Simulation summary

bixbyite In$_2$O$_3$, gallium–zinc complex (Ga$_\text{In}$–Zn$_\text{In}$), charge 0, spin 1/2, on the In site with 6 O at a mean 2.18 Å and the In site with 6 O at a mean 2.19 Å, about C1 symmetry, nucleus: In with 6 O at 2.13 to 2.27 Å, 4.83 Å from the atom with the most spin | PBEsol on HSE06 geometries (remark: a lower, rearranged state exists; the sign means little, as η is near 1) | ¹¹⁵In nuclear quadrupole coupling constant 95.0 MHz